Calculations on vanadium at the Ti position in TiGe2O6 [C2/c] (at the defect's most favorable μ limit) with r²SCAN with HSE06 band edges yield a formation energy (charge +1, Fermi level at VBM) of -2.23 eV, a formation energy (charge 0, Fermi level at VBM) of 0.47 eV, a formation energy (charge -1, Fermi level at VBM) of 4.11 eV and a formation energy (charge -2, Fermi level at VBM) of 9.59 eV. Calculations on As at the Si position in sillenite-type Bi12SiO20 (at the defect's most favorable μ limit) with r²SCAN with HSE06 band edges yield a formation energy (charge +1, Fermi level at VBM) of -2.57 eV and a formation energy (charge -1, Fermi level at VBM) of 3.36 eV. Calculations on O on F's site in Sn(PF6)F [P1] (site 1a at 0.03 0.95 0.43, in the growth that favours it most) with r²SCAN+rVV10 with HSE06 band edges yield a formation energy (charge +1, Fermi level at VBM) of 0.96 eV, a formation energy (charge 0, Fermi level at VBM) of 2.25 eV and a formation energy (charge -1, Fermi level at VBM) of 3.70 eV. With r²SCAN+rVV10 with HSE06 band edges, we obtain for a Cd-site vacancy in Cd3ZnTe4 [I-42m] (Wyckoff site 2a, (x, y, z) = (0, 0, 0), atomic chemical potentials minimizing the defect formation energy) a formation energy (charge +3, Fermi level at VBM) of 1.98 eV, a formation energy (charge +2, Fermi level at VBM) of 1.67 eV, a formation energy (charge +1, Fermi level at VBM) of 2.09 eV, a formation energy (charge 0, Fermi level at VBM) of 1.98 eV, a formation energy (charge -1, Fermi level at VBM) of 2.25 eV and a formation energy (charge -2, Fermi level at VBM) of 2.67 eV. Calculations on O at the S position in ZrP2S6 [P42/m] (8k site at (0.21, 0.31, 0.18), growth conditions most favorable to the defect) with r²SCAN with HSE06 band edges yield a formation energy (charge +1, Fermi level at VBM) of 0.28 eV, a formation energy (charge 0, Fermi level at VBM) of 0.41 eV and a formation energy (charge -2, Fermi level at VBM) of 5.53 eV. With r²SCAN+rVV10 with HSE06 band edges, we obtain for Re on Mo's site in WMoTe2Se2 [P-6m2] (in the growth that favours it most) (remark: further charges may be stable) a formation energy (charge +1, Fermi level at VBM) of -0.03 eV and a formation energy (charge 0, Fermi level at VBM) of 1.00 eV. Calculations on Sb on Sn's site in MgGa2SnAs4 [I-42m] (in the growth that favours it most) with r²SCAN+rVV10 with HSE06 band edges yield a formation energy (charge +1, Fermi level at VBM) of 0.06 eV, a formation energy (charge 0, Fermi level at VBM) of 1.20 eV and a formation energy (charge -1, Fermi level at VBM) of 2.68 eV. With r²SCAN with HSE06 band edges, we obtain for O at the N position in α-P3N5 [C2/c] (8f (0.13, 0.36, 0.19), at equilibrium with the competing phases the host would decompose into) a formation energy (charge +1, Fermi level at VBM) of -1.30 eV, a formation energy (charge 0, Fermi level at VBM) of 2.15 eV and a formation energy (charge -1, Fermi level at VBM) of 4.94 eV.